DFT results

ordered Sn0.375Si0.125Ge0.5 (Amm2, No. 38) by MS-PBEl -> formation energy 0.11 eV per atom
Mg2 O5 Te1 (Cmcm, No. 63) by GGA-PBEsol -> formation energy -1.95 eV per atom